Calculated properties

[SCAN] cubic PtRh3Al4 (space group #229): average volume per atom = 13.2 Å³ per atom
[PBEsol] tetragonal SrTaIr2Al (space group #119), Zn_Al defect, site fraction 1/5: density of states N(E) averaged over approximately EF ± 0.4 eV = 0.698 states/eV per atom
[PBEsol] monoclinic MgZnGa (space group #12): density of states N(E) averaged over approximately EF ± 0.2 eV = 0.310 states/eV per atom, Voigt–Reuss–Hill shear modulus = 18.15 GPa, aggregate Young's modulus Y (VRH) = 49.61 GPa, Poisson's ratio (Hill) = 0.367, vL (polycrystal) = 4.118 km s⁻¹, polycrystalline shear wave velocity = 1.890 km s⁻¹
[PBEsol] RbK4F5 (space group C2/m), (100) surface, 11.0 Å film: E_vac − E_CBM = 1.30 eV
[vdW-DF2] trigonal Sn3Br2I4 (space group #164), Se_Br defect, dopant: Se, 12.5%: maximum atom-resolved spin moment = 0.354 μ_B
[r2SCAN] hexagonal Ru2CoCu (space group #187): average volume per atom = 12.6 Å³ per atom
[r2SCAN] orthorhombic ScPtIn2 (space group #63), (0 0 1)-oriented surface, 7.6 Å thick: workfunction = 3.98 eV
[vdW-DF-cx] monoclinic Nb2Sn3S10 (space group #12), atomically thin sheet, 1-layer-thick film: VBM depth below vacuum = 5.81 eV
[HSE06] cubic Nb3W5 (space group #229), neutral V_W defect (next to 6 Nb and 2 W), Nb-rich limit, 32-atom supercell (remark: doubtful: it includes the strain energy of another functional's geometry): formation energy E_f = 3.84 eV
[PBEsol] cubic HfGe (space group #225), Al_Ge defect, site fraction 1/16: density of states N(E) averaged over approximately EF ± 0.4 eV = 0.283 states/eV per atom
[OFR2] triclinic Au2N4TeSe (space group #1): electron effective mass = 0.82 m₀
[PBEsol] rhombohedral Hf4C3 (space group #166), (11-20)-oriented surface, 8.2 Å thick: density of states N(E) averaged over approximately EF ± 0.2 eV = 0.480 states/eV per atom
[PBEsol] rhombohedral Ca2AgO6I (space group #146): a = 5.729 Å, unit-cell parameter c = 15.17 Å
[PBEsol] rhombohedral Sc6AlN7 (space group #166): compression modulus = 217 GPa
[r²SCAN+rVV10] monoclinic KOsOBr4 (space group #12): density of states N(E) averaged over approximately EF ± 0.2 eV = 0.540 states/eV per atom, spin polarisation near the Fermi level = -46.35 %, maximum atom-resolved spin moment = 0.361 μ_B
[HSE06] monoclinic ordered GeS0.5Te0.5 (space group #11), (1 1 0)-oriented surface, 6.6 Å thick: VBM depth below vacuum = 5.43 eV
[HSE06] rhombohedral ordered ZnS0.75Te0.25 (space group #160), (11-20)-oriented surface, 7.8 Å thick: calculated Eg^dir = 2.819 eV
[PBEsol] monoclinic Ru4Ni3 (space group #12): average volume per atom = 12.1 Å³ per atom
[HSE06] monoclinic trimolybdenum phosphide (Mo3P) (space group #5), As_P defect, site fraction 1/8 (remark: doubtful: it includes the strain energy of another functional's geometry): energy of substitution = 1.36 eV
[LDA] Ir3Rh, (111) surface slab, thickness ~9 Å, Zr replacing the outermost Rh atoms (remark: doubtful): density of states N(E) averaged over approximately EF ± 0.2 eV = 0.903 states/eV per atom
[MS1] hexagonal HfRhAs (space group #189), (10-10)-oriented surface, 22.9 Å thick (remark: doubtful: it includes the strain energy of another functional's geometry): surface formation energy = 2.04 J/m^2
[LDA] RhGaSe3, neutral V_Rh defect in a sheet, 20-atom host supercell (remark: doubtful: the cell, or its vacuum, may be too small for this result): net spin magnetization integrated over the cell = 0.095 μ_B, maximum atom-resolved spin moment = 0.022 μ_B
[PBEsol] cubic bismuth orthosilicate (Bi4Si3O12) (space group #220), Zn_Si defect, site fraction 1/6: net spin magnetization integrated over the cell = 1.998 μ_B, maximum atom-resolved spin moment = 0.148 μ_B
[r2SCAN] monoclinic Ni2CuAg5Al2 (space group #6): density of states N(E) averaged over approximately EF ± 0.4 eV = 0.564 states/eV per atom, spin polarisation near the Fermi level = -36.01 %, maximum atom-resolved spin moment = 0.506 μ_B, energy of mixing ΔE_mix (reference states: NiCu3Al and NiAg3Al, both in space group R3m) = 21.61 meV/atom
[HSE06] NiCu2Al2, (0001) film, about 10 Å thick (on the ordered crystal's own axes), with Mn for the outermost Al: calculated band gap = 0.00 eV
[HISS] hexagonal HfZr2 (space group #191), (10-10)-oriented surface, 8.6 Å thick (remark: doubtful: it includes the strain energy of another functional's geometry): surface formation energy = 2.29 J/m^2
[PBEsol] tetragonal FeCo3Pt4 (space group #139), Cu_Co defect (next to 4 Co and 8 Pt), site fraction 1/12: energy of substitution = 0.00 eV
[optB88-vdW] V7Co (space group Im-3m), Mo substituting for V (next to 8 V), 1 in 28 (remark: doubtful: it includes the strain energy of another functional's geometry): energy of substitution = -0.23 eV
[r2SCAN] full-Heusler MgPd2Sb, Sn_Sb defect, site fraction 1/8: energy of substitution = -0.30 eV
[r²SCAN+SOC] Sn3Ge2 (space group Cm), In substituting for Ge (next to 3 Ge and 1 Sn), 1 in 12 (remark: doubtful: it includes the strain energy of another functional's geometry): energy of substitution = -0.17 eV
[LDA] monoclinic ZrSn2S4Se2 (space group #12), As_Se defect, site fraction 1/12: calculated energy gap between occupied and unoccupied states = 0.000 eV
[MACE-MPA-0 (machine-learned potential)] monoclinic Sc6As2Te3Se (space group #12), neutral V_Sc defect (next to 1 As, 2 Se and 3 Te), 36-atom supercell, referenced to the pure elements: formation energy E_f = 1.08 eV